Calculated properties

| Crystal | Symmetry | Case | Method | Remark | Result |
|---|---|---|---|---|---|
| Rh3Co4 | R-3m, rhombohedral | (11-20) facet, 3.9 Å film | LDA | doubtful: it includes the strain energy of another functional's geometry | surface energy 3.2 J/m² |
| CuFeCl3Br | P1 | neutral Cl vacancy (site 3 of 3), 24-atom cell | HSE06 | doubtful | calculated widest gap near the Fermi level 1.395 eV |
| SrCa2V2O8 | C2/m, monoclinic | - | LDA | doubtful: it includes the strain energy of another functional's geometry | energy of mixing from Ca3V2O8 and Sr3V2O8 in the C2/m structure -2.229 meV/atom |
| Ti5SiCN3 | Imm2, orthorhombic | - | r²SCAN | - | energy of formation -1.2 eV per atom |